DFT results

At the PBEsol on HSE06 geometries level, the O_N–Vac_Ga pair in alpha-gallium(III) nitride (charge -1, spin 1/2, about C1 symmetry, nucleus: Ga with 4 N at 1.95 to 1.96 Å, 3.49 Å from the atom with the most spin) (remark: the isotropic part lacks core polarization) shows a ⁶⁹Ga isotropic hyperfine coupling of -8.63 MHz and a ⁶⁹Ga anisotropic hyperfine parameter b (A∥ = a + 2b) of 0.42 MHz.